At the r2SCAN meta-GGA level, H_i close to the Ge(001)–HfO₂ boundary (2.3 Å into the Ge from interface 2, the lower (001) face of Ge against HfO2, bonded to 2 Ge at charge +1, bonded to 1 Ge at charge -1) (remark: one site in one model; one charge is only metastable; its depth differs with its charge; the same calculation in HSE06 missed its lab check) shows a transition level above valence band of Ge (+1/-1) of -0.40 eV and a transition level above valence band of Ge (0/-1) of -0.99 eV.
At the r2SCAN meta-GGA level, the •Ge≡Ge3 defect near the GeO₂/Ge(110) interface (0.7 Å into the Ge from interface 2) (remark: one site in one model; one charge is only metastable; the same calculation in HSE06 failed its lab check on Si and SiC) shows a transition level above valence band of Ge (+1/0) of -0.39 eV and a transition level above valence band of Ge (0/-1) of -0.04 eV.
According to HISS, O_i close to the Ge(001)–Al₂O₃ boundary (0.5 Å into the Ge from interface 2, the lower (001) face of Ge against Al2O3, bonded to 3 Ge at charge 0, bonded to 1 Al + 2 Ge at charge -2) (remark: one site in one model; one charge is only metastable; includes a wider rearrangement of the stack; the defect moves or rebonds away from this site; not converged with the cell's size; the same calculation in HSE06 missed its lab check) has a transition level above valence band of Ge (0/-1) of 1.09 eV.
At the TASK level, a Ge vacancy near the interface of pseudomorphic Ge on Si(001) (2.2 Å into the Ge from interface 1, at a site bonded to 4 Ge) (remark: one site in one model; the same calculation in HSE06 missed its lab check) shows a transition level above valence band of Ge (-1/-2) of 0.23 eV.